When Cd2GeO4 [I4/mmm] is calculated with BEEF-vdW, the hole mass (harmonic mean over directions) is 1.741 m_e, the shear modulus (Hill average) is 60.02 GPa, the Young's modulus (Hill average) is 158.0 GPa, the elastic constant C11 is 208.1 GPa and the elastic constant C12 is 83.89 GPa. When C2HgN2S2 [Cmce] is calculated with evGW0@r²SCAN, the calculated smallest direct gap is 3.698 eV. We ran DD-RSH-CAM on Ca2GeO4 [I4/mmm] (at 16 GPa) and found that its calculated smallest direct gap is 8.279 eV. We ran r²SCAN on Cr2Ti3 [R-3m] (at the lattice parameters of Ti3Mo2) and found that its mean distance to the nearest neighbour is 2.543 Å and its mean distance from the Cr site to its 8 nearest neighbours is 2.695 Å.